Calculated properties

## SrScPt in P4/nmm
r²SCAN results
formation energy: -0.9 eV/atom

## CaLa₂Sb₂ in P4/mbm
r²SCAN+rVV10 results
formation energy: -1.3 eV/atom